Compound & Symmetry & Method & ρ$_{calc}$ [g cm⁻³] & Energy relative to competing phases [meV per atom] & Cohesive energy [eV per atom] \\
\hline
In$_{2}$Ga$_{3}$As$_{3}$S$_{3}$ & P31m, trigonal & r2SCAN meta-GGA & 4.66 & 39 & 3.35 \\